Within RPBE, XA-type Fe2CoSi(1 1 0) (remark: on (110), next to Co and Fe) is found to have a barrier to splitting gaseous N2 in RPBE of 1.69 eV, a barrier to splitting adsorbed N2 in RPBE of 2.06 eV and a transition-state energy for splitting N2 in RPBE of 1.69 eV.
Within RPBE, Tl5CeS4(1 0 0) [C2/m] (remark: on (100), next to Ce and S) is found to have a barrier to splitting gaseous N2 in RPBE of 5.58 eV, an energy of N2's fragments side by side in RPBE of 3.65 eV and a transition-state energy for splitting N2 in RPBE of 5.577 eV.
Within the study of a molecule's splitting in DFT (RPBE, on a path from the gas that only a learned potential relaxed), Ti6Ge5(0 1 0) [Ibam] (remark: on (010)) is found to have a barrier to splitting gaseous N2 in RPBE of 0.00 eV.